Computed values

Calculations on Nb2TiC3 (#71) with DFT-PBEsol yield a longitudinal speed of sound in a polycrystal of 9.182 km/s, a transverse speed of sound in a polycrystal of 5.538 km/s and an elastic Debye temperature of 828.3 K.
With SevenNet-0 (machine-learned potential), we obtain for Ir2ZnAl (#123) a bulk modulus of 239 GPa.
With DFT (LDA), we obtain for V3Mo3Ge2Si (#189) a formation energy of -0.3 eV per atom.
Calculations on Nb3Mo3IrAl (#146) with DFT-HSE06 yield a volume of 16 Å³ per atom.
Calculations on Cu2GaBTe3Se (#1) with SCAN (remark: doubtful: it includes the strain energy of another functional's geometry) yield an energy of mixing from Cu2GaBSe4 and Cu2GaBTe4 in the I-4 structure of 13.86 meV/atom.
With DFT-PBEsol, we obtain for FrOsF6 (#148) a shear modulus (Hill average) of 5.10 GPa, a Young's modulus (Hill average) of 12.66 GPa, an elastic constant C11 of 16.65 GPa, an elastic constant C12 of 2.64 GPa, an elastic constant C13 of 2.93 GPa and an elastic constant C33 of 23.64 GPa.
Calculations on TiMo2Sb (#131) with DFT-HSE06 yield a formation energy of -0.2 eV per atom.
Calculations on MgZrRuRh (F-43m) with DFT-r2SCAN yield an electron-phonon coupling constant λ of 0.268 and an electrons' mean free path at 300 K of 10.34 nm.
Calculations on Hf2Zr3VN6 (P-62m) with PBEsol+SOC yield a density of states within about 0.4 eV of the Fermi level of 0.385 states/eV per atom, a largest spin moment on one atom of 0.638 μB and a largest orbital moment on one atom, in size of 0.006 μB.
Calculations on Mg4ZnO5 (#71) ((010)-plane biaxial strain: -2%) with DFT-PBEsol yield a lowest optical phonon at the zone centre (negative if imaginary) of 158.8 cm⁻¹, a mean lattice thermal conductivity at 300 K of 20.95 W/(m K) and a mean lattice thermal conductivity at 300 K with a single isotope of each element of 21.84 W/(m K).
With DFT-r2SCAN, we obtain for InAl2 (#12) a lowest optical phonon at the zone centre (negative if imaginary) of 29.68 cm⁻¹.
Calculations on beta-TeO3 (uniaxial strain ε = +1.5% along [0001]) with DFT-PBEsol yield a lowest optical phonon at the zone centre (negative if imaginary) of 193.8 cm⁻¹, a mean lattice thermal conductivity at 300 K of 48.02 W/(m K), a lattice thermal conductivity across the c axis at 300 K of 40.72 W/(m K), a lattice thermal conductivity along the c axis at 300 K of 62.61 W/(m K) and a mean lattice thermal conductivity at 300 K with a single isotope of each element of 49.68 W/(m K).
Calculations on In3AlAs4 (#156) ((0001)-plane biaxial strain: +0.75%) with DFT-r2SCAN (remark: without LO-TO splitting) yield a highest zone-center phonon frequency of 351 cm⁻¹.
Calculations on Ga3AlN2P2 (#156) with optB88-vdW yield a volume of 16 Å³ per atom.
With optB88-vdW, we obtain for CrFe2ScN (#123) (same cell size and shape as MoFe2ScN) a net magnetic moment of 0.3 μB per atom.
With MACE-MPA-0 (machine-learned potential), we obtain for AgTlTe (#63) (remark: doubtful: it relaxed to a cell whose proportions differ from the given one's by over 8%) an energy relative to the Pnma structure of 7.90 meV/atom.
With DFT-r2SCAN, we obtain for Ga2AlPSb2 (#156) ((10-10)-plane biaxial strain: -2%) (remark: without LO-TO splitting) a highest zone-center phonon frequency of 365 cm⁻¹.
With DFT-HSE06, we obtain for Pb5S4Te (R-3m) a lattice constant a of 4.295 Å, a lattice constant c of 52.62 Å, a density of 7.657 g/cm³, a mean distance to the nearest neighbour of 3.016 Å, a shortest distance from Te to its first shell of neighbours of 3.205 Å and a longest distance from Te to its first shell of neighbours of 3.205 Å.
Calculations on Sr2GeTe2F2 (#115) with DFT-HSE06 yield a computed smallest direct gap of 1.905 eV.
With PET-OMat-S (machine-learned potential), we obtain for Ni9GaGe2 (#164) a shear modulus (Hill average) of 83.82 GPa, a Young's modulus (Hill average) of 218.6 GPa, a highest zone-centre vibration of the computed cell of 283.7 cm⁻¹, an energy of mixing from Ni3Ge and Ni3Ga in the Pm-3m structure of -2.804 meV/atom, a Poisson's ratio (Hill average) of 0.304 and a longitudinal speed of sound in a polycrystal of 5.736 km/s.
With MACE-MPA-0 (machine-learned potential), we obtain for LuMgPO (#166) a formation energy of -2.1 eV per atom.
With BLYP, we obtain for SrCu2O3 (Cmmm) a density of states within about 0.2 eV of the Fermi level of 0.333 states/eV per atom.
Calculations on RbBrCl2 (#166) with DFT-PBEsol yield a bulk modulus of 13 GPa.
Calculations on Mn3V2O8 (#2) with CHGNet 0.3.0 (machine-learned potential) yield a shear modulus (Hill average) of 9.97 GPa, a Young's modulus (Hill average) of 27.04 GPa, a Poisson's ratio (Hill average) of 0.355, a longitudinal speed of sound in a polycrystal of 3.494 km/s, a transverse speed of sound in a polycrystal of 1.654 km/s and an elastic Debye temperature of 230.8 K.
With HISS, we obtain for Au2In3Sb (#160) a density of states within about 0.2 eV of the Fermi level of 0.292 states/eV per atom.
With HSE03, we obtain for gamma-MoC (P-6m2) (-2% biaxial strain in the (0001) plane) (remark: without LO-TO splitting) a highest zone-center phonon frequency of 651 cm⁻¹.
Calculations on W3S8O (#65) with PET-MAD-S 1.6 (machine-learned potential) (remark: doubtful: the cell and its end members may not have kept one structure) yield an energy of mixing from WO3 and WS3 in the P6/mmm structure of 164.6 meV/atom.
Calculations on GaSc4InN6 (#156) with DFT-r2SCAN yield a lowest optical phonon at the zone centre (negative if imaginary) of 84.25 cm⁻¹, a mean lattice thermal conductivity at 300 K of 6.890 W/(m K), a lattice thermal conductivity across the c axis at 300 K of 7.748 W/(m K) and a mean lattice thermal conductivity at 300 K with a single isotope of each element of 6.901 W/(m K).
Calculations on Ba2AgSb (#225) (same cell size and shape as Ca2AgSb) with mBJ yield a computed band gap of 0.2 eV.
With vdW-DF2, we obtain for Ca3BiBrCl2 (#123) (remark: without LO-TO splitting) a highest zone-center phonon frequency of 242 cm⁻¹.
Calculations on Mg2ScSn (#123) with WC yield a volume of 22 Å³ per atom.
Calculations on BaCa3O4 (#65) with MACE-MPA-0 (machine-learned potential) yield a volume of 16 Å³ per atom.